Simulation summary

| Compound | Space group | System | Functional | Theoretical electronic band gap [eV] |
|---|---|---|---|---|
| C6H10Cl4N4Sn | #2 | P = 4 GPa | HSE06+D3 | 2.19 |